Calculated properties

the reaction Cu(acac)* → Cu* + acac* on Al-terminated θ-CuAl2(001), acac: acetylacetonate
functional: optB88-vdW//rev-vdW-DF2
remark: the same calculation in rev-vdW-DF2 missed its lab check; the surface itself rearranges; the saddle has no imaginary mode on a rigid slab
forward activation barrier from the adsorbed reactant: 0.32 eV